Q: What does r2SCAN+U give for tetragonal BaLaCrO4 [I4mm]?
A: The valence-band separation Ev1 − Ev2 within the VBM spin channel is 0.04 eV.

Q: What does r2SCAN+U give for monoclinic BiGa2CrO6 [C2/c]?
A: The valence-band separation Ev1 − Ev2 within the VBM spin channel is 0.00 eV.

Task: estimate the r2SCAN+U result for rhombohedral TiVO3 [R3c].
Answer: valence-band separation Ev1 − Ev2 within the VBM spin channel 0.29 eV

Task: estimate the r2SCAN+U result for monoclinic Ag5Cr2F12 [C2/m].
Answer: valence-band separation Ev1 − Ev2 within the VBM spin channel 0.11 eV

Task: estimate the r2SCAN+U result for cubic Cr3B7O13I [F-43c].
Answer: valence-band separation Ev1 − Ev2 within the VBM spin channel 0.15 eV

Task: estimate the r2SCAN+U result for Co4B6O13 [I-43m].
Answer: valence-band separation Ev1 − Ev2 within the VBM spin channel 0.00 eV

Task: estimate the r2SCAN+U result for Zn2FeRh3O8 [R-3m].
Answer: valence-band separation Ev1 − Ev2 within the VBM spin channel 0.06 eV

Task: estimate the r2SCAN+U result for RbBaCrF6 [Imma].
Answer: valence-band separation Ev1 − Ev2 within the VBM spin channel 0.00 eV and energy offset to the valence-band maximum of the other spin channel 1.46 eV

Q: What does DFT-r2SCAN give for trigonal Y6MnSn2S14 [P3]?
A: The valence-band separation Ev1 − Ev2 within the VBM spin channel is 0.00 eV.

Q: What does r2SCAN+U+rVV10 give for triclinic K2MnInCl6 [P-1]?
A: The valence-band separation Ev1 − Ev2 within the VBM spin channel is 0.25 eV.

Q: What does DFT-r2SCAN give for tetragonal LaCuNb2O7Cl [P4/mmm]?
A: The valence-band separation Ev1 − Ev2 within the VBM spin channel is 0.64 eV.

Task: estimate the r2SCAN+rVV10 result for orthorhombic Na3BaEu2BiSb2 [Amm2].
Answer: valence-band separation Ev1 − Ev2 within the VBM spin channel 0.00 eV

Task: estimate the r2SCAN+U+rVV10 result for monoclinic KSrFeBr5 [C2/c].
Answer: valence-band separation Ev1 − Ev2 within the VBM spin channel 0.00 eV

Q: What does r2SCAN+U give for LiCuFeO4 [Imma]?
A: The valence-band separation Ev1 − Ev2 within the VBM spin channel is 0.00 eV.

Task: estimate the r2SCAN+rVV10 result for monoclinic Rb3Y2PuTe6 [C2/m].
Answer: valence-band separation Ev1 − Ev2 within the VBM spin channel 0.02 eV

Task: estimate the r2SCAN+U result for monoclinic dititanium trioxide [Cc].
Answer: valence-band separation Ev1 − Ev2 within the VBM spin channel 0.17 eV

Q: What does r2SCAN+U give for rhombohedral CoIn2SnO6 [R3]?
A: The valence-band separation Ev1 − Ev2 within the VBM spin channel is 0.04 eV.

Q: What does r2SCAN+U+rVV10 give for Na2BaMnCl8 [P2/m]?
A: The valence-band separation Ev1 − Ev2 within the VBM spin channel is 0.15 eV.

Q: What does r2SCAN+U give for monoclinic RbK2VF6 [P2_1/c]?
A: The valence-band separation Ev1 − Ev2 within the VBM spin channel is 0.00 eV.

Task: estimate the r2SCAN+U+rVV10 result for NpVI6 [P-31m].
Answer: valence-band separation Ev1 − Ev2 within the VBM spin channel 0.00 eV

Q: What does r2SCAN+U give for triclinic V2O3F3 [P1]?
A: The valence-band separation Ev1 − Ev2 within the VBM spin channel is 1.19 eV.

Q: What does r2SCAN+rVV10 give for C7H6MnN4O2 [P21/c]?
A: The valence-band separation Ev1 − Ev2 within the VBM spin channel is 0.00 eV.

Task: estimate the r2SCAN+U result for CaNi2(P2O7)2 [P1].
Answer: valence-band separation Ev1 − Ev2 within the VBM spin channel 0.02 eV

Task: estimate the r2SCAN+U+rVV10 result for monoclinic C6H10CoN2O8 [C2/c].
Answer: valence-band separation Ev1 − Ev2 within the VBM spin channel 0.22 eV